[r2SCAN+rVV10] free-standing ZrO2 slab (parent phase: polar orthorhombic Pca21, orientation: (011), cation layers: 8), c-axis polarization, 5 H2O added to each side of the slab, in-plane cell area 38 Å² (remark: not checked against measurements): film-center polar displacement along the bulk polar direction divided by the bulk polar displacement = 65 %, magnitude of the in-plane cation off-centering relative to the anions at the slab center = 0.197 Å, polar displacement Δz (cation minus anion) in the central layers of the slab, toward the positive surface = 0.069 Å
[r2SCAN+rVV10] free-standing HfO2 slab (parent phase: polar orthorhombic Pca21, orientation: (110), cation layers: 8), c-axis polarization, 2 H2O added to each side of the slab, in-plane cell area 36 Å² (remark: not checked against measurements): film-center polar displacement along the bulk polar direction divided by the bulk polar displacement = 94 %, magnitude of the in-plane cation off-centering relative to the anions at the slab center = 0.270 Å, magnitude of the out-of-plane cation off-centering relative to the anions at the slab center = 0.000 Å